| formula | symmetry | method | V/N [Å^3/atom] |
|---|---|---|---|
| Sc3Ag3VSe8 | R-3m | DFT (PBEsol) | 21.7 |
| CoIr3Ge2 | P-6m2 | DFT (PBEsol) | 13.6 |
| Pb4ZnSe3Te2 | R-3m | PET-OMat-S (machine-learned potential) | 29.7 |
| TiSnPtTe6 | Cm | r2SCAN+rVV10 | 29.3 |